Calculated properties

| Crystal | Space group | Method | Calculated band gap [eV] |
|---|---|---|---|
| Cu₂ScInO₄ | P3̄m1 | r2SCAN meta-GGA | 1.05 |